Simulation summary

Crystal  Space group  System  Method  Remark  Result
Y3PtAl3Ge2  P-62m  -  r2SCAN  -  electric field gradient asymmetry η at the yttrium nucleus 0.57; principal component of the electric field gradient at the platinum site -1.19 ×10²¹ V/m²; electric field gradient asymmetry η at the platinum nucleus 0.00
monoclinic AlPt₆Ni₅  C2/m, No. 12  -  r²SCAN + SOC  -  μ_orb of Al (spins ∥ b) -0.006 Bohr magnetons; orbital magnetic moment of aluminum with spins along [0.12 0 1] -0.001 Bohr magnetons
trigonal Pt₂Ba₅O₉  P321, No. 150  Hᵢ  r²SCAN with HSE06 band edges  further charges may be stable  (+/−) thermodynamic transition level above the valence band edge 2.06 eV; (+/−) thermodynamic transition level below the conduction band edge 1.61 eV
hexagonal ordered W₀.₇₅Mo₀.₂₅Se₂  P-6m2, No. 187  n-type carriers  HSE06 + SOC  -  peak relaxation-time-normalized power factor at 300 K 14 ×10¹⁰ W/(m K² s); peak relaxation-time-normalized power factor at 600 K 31 ×10¹⁰ W/(m K² s); peak relaxation-time-normalized power factor at 900 K 50 ×10¹⁰ W/(m K² s)
paraelectric SbSI  Pnma  -  HSE06 + SOC  -  900 K conductivity-to-relaxation-time ratio (undoped) 5.7e-05 ×10¹⁸ per Ω m s
cubic ZrPtBa₂O₆  Fm-3m, No. 225  F_O, in the growth that favours it most  r²SCAN with HSE06 band edges  -  defect formation energy of the +1 charge state for EF at the valence band edge -0.24 eV
tetragonal ordered ZnTe₀.₅Se₀.₅  I-42d, No. 122  -  r²SCAN+rVV10 and r²SCAN  -  polaronic hole mass 0.57 mₑ
Hf4CoAu  P4/mmm  197Au Mössbauer spectrum  r2SCAN  -  QS(Au) -2.19 mm/s; principal component of the electric field gradient at the gold site -20.7 ×10²¹ V/m²; electric field gradient asymmetry η at the gold nucleus 0.00
orthorhombic AlGaIrCa  Cmc2₁, No. 36  -  r2SCAN  -  principal component of the electric field gradient at the iridium site 14.7 ×10²¹ V/m²; electric field gradient asymmetry η at the iridium nucleus 0.12
orthorhombic AuCdCsSe₂  Cmme, No. 67  -  r²SCAN+rVV10  -  principal component of the electric field gradient at the gold site -47.7 ×10²¹ V/m²; electric field gradient asymmetry η at the gold nucleus 0.43; Au quadrupolar coupling constant CQ (absolute value) 631 MHz; highest NQR transition frequency for Au 325 MHz
HoNbO4  C2/c  -  r2SCAN  -  polaronic hole mass 6.7 mₑ
monoclinic Li₄O₃H₃Br  P2₁/m, No. 11  free holes  HSE06 + SOC  The holes are so heavy that they may hop rather than move in bands, which the calculation assumes  S (900 K, doping 1e+18 cm⁻³) 846 uV/K; S (900 K, doping 1e+19 cm⁻³) 647 uV/K; S (900 K, doping 1e+20 cm⁻³) 449 uV/K; S (900 K, doping 1e+21 cm⁻³) 253 uV/K
monoclinic Cd₃Se₂S  Cc, No. 9  -  r²SCAN+rVV10  -  1D u_rms(Cd) at 298 K 0.145 Å; 1D u_rms(Se) at 298 K 0.128 Å; 1D u_rms(S) at 298 K 0.124 Å
marcasite-type iron diselenide  Pnnm, No. 58  -  HSE06 + SOC  -  undoped thermopower S at 900 K with relaxation time inversely proportional to the DOS 380 uV/K
rhombohedral PdIr₂Rh  R-3m, No. 166  Ir-193 Moessbauer spectrometry  r2SCAN  -  QS(Ir) 0.72 mm/s; principal component of the electric field gradient at the iridium site 4.64 ×10²¹ V/m²; electric field gradient asymmetry η at the iridium nucleus 0.00
YMgPt2Ga2  P-3m1  -  r2SCAN  -  principal component of the electric field gradient at the platinum site 24.3 ×10²¹ V/m²; electric field gradient asymmetry η at the platinum nucleus 0.00
FeSe₂(101)/ZnSe(110)  -  -  r²SCAN+rVV10 with HSE06 band edges  -  VBO (FeSe₂ − ZnSe) 0.43 eV; CBO (FeSe₂ − ZnSe) -0.36 eV
Cd(0001) coating on TiO₂(100) (rutile structure)  -  -  r²SCAN+rVV10  this method failed a lab check: a work of adhesion's change between two substrates  work of separation 0.55 J m-2; metal–substrate work of adhesion Wa (not exceeding 2σ_metal) 0.55 J m-2; contact angle 78 °
tetragonal IrNi₂Mo  I-4m2, No. 119  -  r2SCAN  -  principal component of the electric field gradient at the molybdenum site -0.72 ×10²¹ V/m²; Mo quadrupolar coupling constant CQ (absolute value) 0.381 MHz; highest NQR transition frequency for Mo 0.114 MHz; principal component of the electric field gradient at the iridium site -4.63 ×10²¹ V/m²; electric field gradient asymmetry η at the iridium nucleus 0.00
La2Pt4ZnSb3  P-4m2  -  r2SCAN  -  electric field gradient asymmetry η at the lanthanum nucleus 0.07
TlAg2SrF8  P2/m  -  r2SCAN  -  spin-wave stiffness constant D 110 meV Å²; magnetic exchange stiffness (Aex) 0.25 pJ/m
triclinic IrMnAc₂O₈  P-1, No. 2  -  r²SCAN+U shifted to the HSE06 gap  -  direct absorption coefficient at 589 nm 18 per μm
Bi₂Ir₂O₇(110)/Ti₃AlN(110)  -  -  r²SCAN+rVV10  the work of separation and contact potential missed their lab checks  Φ(Bi₂Ir₂O₇) − Φ(Ti₃AlN) 0.79 eV
monoclinic C₁₀H₁₄CoN₈O₂  C2/m, No. 12  -  r²SCAN+rVV10 shifted to the HSE06 gap  -  direct absorption onset at α = 10 μm⁻¹ 6.02 eV
orthorhombic Zn₄AuTi₅  Pmmm, No. 47  -  r2SCAN  -  Ti 3d PDOS at EF (states/eV/Ti atom) 0.79; Au 5d PDOS at EF (states/eV/Au atom) 0.11; Zn 3d PDOS at EF (states/eV/Zn atom) 0.014
FePt2Sn4  R-3m  -  r²SCAN + SOC  -  orbital magnetic moment of iron with spins along [0.50 1 −0.02] 0.071 Bohr magnetons; orbital magnetic moment of platinum with spins along [0.50 1 −0.02] 0.008 Bohr magnetons
tetragonal AlCo₂Mg  P4/mmm, No. 123  -  r²SCAN + SOC  -  magnetic anisotropy constant K 2.20 MJ/m³; magnetic anisotropy energy (MAE) 0.36 meV per magnetic atom
orthorhombic AuSr  Cmcm, No. 63  -  r2SCAN  -  Au quadrupolar coupling constant CQ (absolute value) 167 MHz; highest NQR transition frequency for Au 88.0 MHz
tetragonal YSbS  P4/nmm, No. 129  -  r2SCAN  -  T_vis of a 10 nm film 43 %
tetragonal Pt₃MnTi₂  P4/mmm, No. 123  -  r²SCAN + SOC  -  orbital magnetic moment of manganese with spins along c 0.020 Bohr magnetons; manganese orbital moment m_orb for S ∥ a 0.016 Bohr magnetons
orthorhombic Hf₆CoN₄  Cmcm, No. 63  -  r²SCAN + SOC  -  magnetic anisotropy constant K 0.11 MJ/m³; magnetic anisotropy energy (MAE) 0.10 meV per magnetic atom
monoclinic NiZnP₄O₁₂  C2/c, No. 15  at 600 K  r²SCAN+U  -  50% thermal conductivity accumulation frequency at 100 nm grain size 63 cm⁻¹; 90% thermal conductivity accumulation frequency at 100 nm grain size 515 cm⁻¹